{"formula": "CaPt2GaSi", "sg": "P4/nmm", "case": "(100) surface, 8.3 Å film", "xc": "HSE12s", "average DOS within approximately ±0.2 eV of the Fermi level [states/eV per atom]": 0.402}
{"formula": "Mn3Fe (1 0 0) surface", "sg": "I4/mmm, #139", "case": "slab thickness = 3.5 Å", "xc": "r²SCAN", "average DOS within approximately ±0.2 eV of the Fermi level [states/eV per atom]": 0.782, "spin polarization around the Fermi energy [%]": -31.67, "largest local spin magnetic moment μ_spin [Bohr magnetons]": 3.886}